Simulation summary

According to r2SCAN+D3(BJ)-ATM, ordered Zn₀.₂Cd₀.₂Hg₀.₆S₀.₂Te₀.₈ [Cm] has a mean atomic volume of 31.5 Å3/atom.
According to DFT (PBEsol), Zr2RuAl3 [R-3m] has a mean atomic volume of 16.8 Å3/atom.